* tetragonal V3Te2 (space group I4/mmm): r²SCAN+rVV10 formation enthalpy -0.26 eV/atom
* monoclinic YAlSe3 (space group P2_1/c): DFT-r2SCAN formation enthalpy -1.55 eV/atom
* ZrTaN (space group P4/nmm): DFT-PBEsol formation enthalpy -1.26 eV/atom
* trigonal RaCo2(PO4)2 (space group P-3): r²SCAN+U formation enthalpy -2.42 eV/atom
* tetragonal Ag2CdSiTe4 (space group I-4): DFT-r2SCAN formation enthalpy -0.23 eV/atom
* hexagonal Ta4Ni3 (space group P6/mmm): DFT-r2SCAN formation enthalpy -0.21 eV/atom
* Pd2CrSe4 (space group C2/m): DFT-r2SCAN formation enthalpy -0.43 eV/atom
* rhombohedral CaGa2Sb2O7 (space group R32): DFT-r2SCAN formation enthalpy -1.99 eV/atom
* tetragonal silicon diselenide (space group I-42d): DFT-r2SCAN formation enthalpy -0.51 eV/atom; vs experiment: SiSe2 (phase not stated): formation enthalpy = -177.6 kJ/mol, or -0.6136 eV/atom (single crystal, 298.15 K, fluorine combustion calorimetry)
* orthorhombic YIrGe (space group Pnma): DFT-r2SCAN formation enthalpy -0.99 eV/atom
* orthorhombic Sr3Au8Sn3 (space group Pnnm): DFT-r2SCAN formation enthalpy -0.60 eV/atom
* rhombohedral Hf2FeAl3 (space group R-3m): DFT-r2SCAN formation enthalpy -0.46 eV/atom